trigonal TiSiC2 (P3m1, #156), neutral carbon on the silicon site (site 1 of 2), relative to the pure elements, supercell of 32 atoms | r2SCAN | defect formation enthalpy ΔH_f 5.04 eV